trigonal Mg2SnS4 (#164) by TASK -> hole effective mass (harmonic mean over directions) 0.849 m_0
orthorhombic gallium niobate (#30) by PBEsol -> hole effective mass (harmonic mean over directions) 2.075 m_0, isotropic shear modulus μ (Hill approximation) 69.29 GPa, Young's modulus (Voigt–Reuss–Hill average) 185.2 GPa, Poisson's ratio ν_H in the Hill approximation 0.337, isotropic aggregate V_P 6.902 km/s
tetragonal ordered Ba0.5Sr0.5Cl2 (#123), +0.8% biaxial strain in the (110) plane by PBEsol -> hole effective mass (harmonic mean over directions) 1.068 m_0, strain energy per atom 0.782 meV per atom, mean in-plane stress σ_∥ (positive = tensile) 0.559 GPa
CdZn5Se4Te2 (P31m), -0.8% biaxial strain in the (0001) plane by r²SCAN -> hole effective mass (harmonic mean over directions) 0.296 m_0, strain energy per atom 1.354 meV per atom, mean in-plane stress σ_∥ (positive = tensile) -0.958 GPa
trigonal ScBiO3 (#164) by r²SCAN -> hole effective mass (harmonic mean over directions) 1.021 m_0
tetragonal Rb2SnClBr5 (#107) by PBEsol (remark: doubtful) -> hole effective mass (harmonic mean over directions) 1.040 m_0
triclinic Tl2AuI3Br2 (#2) by r²SCAN -> hole effective mass (harmonic mean over directions) 0.241 m_0
monoclinic ordered Mg0.25Cd0.5Hg0.25S0.25Te0.75 (#6) by MVS -> hole effective mass (harmonic mean over directions) 0.368 m_0
rhombohedral Li2SiSO6 (#146) by r²SCAN -> hole effective mass (harmonic mean over directions) 3.302 m_0, isotropic shear modulus μ (Hill approximation) 74.22 GPa, Young's modulus (Voigt–Reuss–Hill average) 185.7 GPa, elastic constant C11 421.6 GPa, elastic constant C12 125.8 GPa
rhombohedral Cs4CdSc2Cl12 (#166) by r²SCAN (remark: doubtful) -> hole effective mass (harmonic mean over directions) 1.868 m_0
cubic Rb3PoF (#221) by PBEsol -> hole effective mass (harmonic mean over directions) 0.482 m_0, isotropic shear modulus μ (Hill approximation) 12.26 GPa, Young's modulus (Voigt–Reuss–Hill average) 30.27 GPa, elastic constant C11 37.50 GPa, elastic constant C12 9.70 GPa
cubic Cs2InCrBr6 (#225) by MVS (remark: not the ground state) -> hole effective mass (harmonic mean over directions) 0.126 m_0, largest atomic spin magnetic moment 3.204 μ_B
monoclinic KLiCd3O4 (#8) by PBEsol+D3 -> hole effective mass (harmonic mean over directions) 0.742 m_0
cubic NaSrHgBi (#216), -4.5% biaxial strain in the (001) plane, other dimensions held by GLLB-SC (remark: doubtful) -> hole effective mass (harmonic mean over directions) 0.244 m_0
monoclinic ordered Hf0.5Zr0.25Ti0.25O2 (#12) by PBEsol -> hole effective mass (harmonic mean over directions) 2.181 m_0
tetragonal Al2CS (#115) by PBEsol -> hole effective mass (harmonic mean over directions) 0.453 m_0, isotropic shear modulus μ (Hill approximation) 66.35 GPa, Young's modulus (Voigt–Reuss–Hill average) 167.6 GPa, elastic constant C11 245.3 GPa, elastic constant C12 26.31 GPa